[DFT-LDA] Co6NiPd (No. 25): average DOS within approximately ±0.4 eV of the Fermi level = 1.141 states/eV per atom, DOS spin polarization near EF = -42.66 %, maximum spin magnetic moment on a single atom = 1.582 Bohr magnetons
[HSE] Ca2Ga4Pd3Pt (No. 21), Si at the Ga position (site 2 of 3), 1 of 12 replaced: average DOS within approximately ±0.4 eV of the Fermi level = 0.372 states/eV per atom
[HSEsol] SnTi3 (No. 221): average DOS within approximately ±0.4 eV of the Fermi level = 0.908 states/eV per atom
[r²SCAN+SOC] ScYZn6 (No. 123), Ag at the Zn position (next to 2 Sc, 2 Y and 10 Zn), 1 of 24 replaced: average DOS within approximately ±0.4 eV of the Fermi level = 0.266 states/eV per atom
[BEEF-vdW] Ir3Cu (C2/m), neutral Cu vacancy, 36-atom cell: average DOS within approximately ±0.4 eV of the Fermi level = 0.965 states/eV per atom
[GGA-PBEsol] C2HfTa (No. 166), neutral Ta vacancy defect, supercell of 28 atoms: average DOS within approximately ±0.4 eV of the Fermi level = 0.241 states/eV per atom
[vdW-DF2] TiCu4ZnAl2 (P4/mmm), neutral Cu vacancy, 32-atom cell: average DOS within approximately ±0.4 eV of the Fermi level = 0.438 states/eV per atom
[GGA-PBEsol] CaIrO3 (P6322), N substituting for O, 1 in 18: average DOS within approximately ±0.4 eV of the Fermi level = 0.403 states/eV per atom
[LAK] Mg5Y (No. 155): average DOS within approximately ±0.4 eV of the Fermi level = 0.531 states/eV per atom
[r²SCAN+D3(BJ)] Pt3S3Se4TeTi (No. 8): average DOS within approximately ±0.4 eV of the Fermi level = 0.158 states/eV per atom, mixing enthalpy with respect to Cm TiPt3S3Se5 and Cm TiPt3S3Te5 = 0.489 meV/atom
[r²SCAN] CS2V2 (No. 164): average DOS within approximately ±0.4 eV of the Fermi level = 0.348 states/eV per atom
[DFT-LDA] 1T-ZrTe2 (P-3m1), Ag substituting for Zr, 1 in 9: average DOS within approximately ±0.4 eV of the Fermi level = 0.447 states/eV per atom
[rev-vdW-DF2] AlCuIrTi (No. 216), neutral Cu vacancy defect, supercell of 32 atoms: average DOS within approximately ±0.4 eV of the Fermi level = 0.684 states/eV per atom
[GGA-PBEsol] C11b PdTi2, Na at the Ti position, 1 of 18 replaced: average DOS within approximately ±0.4 eV of the Fermi level = 0.885 states/eV per atom
[SOGGA11] InPd3 (No. 221), Cu at the Pd position, 1 of 24 replaced: average DOS within approximately ±0.4 eV of the Fermi level = 0.692 states/eV per atom
[LAK] B2Ru (No. 59), Mo at the Ru position, 1 of 8 replaced (remark: doubtful: the average over energy may be far from the value at the Fermi level itself, and can even change the other way): average DOS within approximately ±0.4 eV of the Fermi level = 0.185 states/eV per atom